Q: What does HSE06-D3(BJ)//r2SCAN+rVV10 give for the reaction O-H* + HfCl4 → O-HfCl3* + HCl (first ligand exchange) on a-SiO₂ surface, OH coverage 4.1 nm⁻² (in-plane supercell area 1.45 nm²) (remark: r2SCAN+rVV10 missed its lab check on barriers; one patch of a glass that a learned potential made; the reference surface relaxed to a lower form)?
A: The E_a from the adsorbed state is 0.74 eV, the relative energy of the transition state (zero = separated reactants) is -0.61 eV, the energy barrier of the reverse surface reaction, from adsorbed products is 0.30 eV and the overall kinetic barrier for reaction and desorption (largest cumulative climb between any state and a later one) is 0.76 eV.

Q: What does RPBE//r2SCAN+rVV10 give for the etch step (*Si)GeF3 + HF(g) → *SiH + GeF4(g) (HF breaking the last Ge-Si back bond; once the site has reacted with 2 F2; Ge in place of the reacting Si atom) on dimer-reconstructed Si(100)-(2×1) surface with each dimer atom capped by one F (1.18 nm² slab cell) (remark: r2SCAN+rVV10 missed its lab check on barriers)?
A: The E_a from the adsorbed state is 1.99 eV, the apparent activation barrier relative to the separated reactants is 2.04 eV, the transition-state energy relative to the adsorbed products is 2.42 eV and the overall barrier height with desorption, max(E_j − E_i) for state j after state i is 2.04 eV.